Computed values

compound	space group	method	result
C15 Cr2Zr	Fd-3m	GGA-PBEsol	density of states within about 0.2 eV of the Fermi level 0.681 states/eV per atom
BeCdSi2As4	I-4	GGA-PBEsol	theoretical band gap 1.03 eV